Simulation summary

Formula & Space group & Case & Functional & Surface energy [J/m²] \\
\hline
GaAl₂As₃(100) surface & #119 & thickness t = 6.0 Å & PET-MAD-S 1.6 (machine-learned potential) & 0.8 \\
ordered In₀.₂Ga₀.₄Al₀.₄As(112̄0) surface & #160 & thickness t = 4.0 Å & DFT-LDA & 0.6 \\